Simulation summary

| Crystal | Method | Result |
|---|---|---|
| film of trigonal Mg₃Nb₆O₁₁(112̄0) on cubic ZnTe(110) | r2SCAN+rVV10 with HSE06 band edges | Ev(Mg₃Nb₆O₁₁) - Ev(ZnTe) 0.678 eV; Ec(Mg₃Nb₆O₁₁) - Ec(ZnTe) -0.174 eV |
| Pnma SrCO3(001) on F-43m GaAs(110) | r2SCAN+rVV10 with HSE06 band edges | Ev(SrCO₃) - Ev(GaAs) -2.70 eV; Ec(SrCO₃) - Ec(GaAs) 2.39 eV |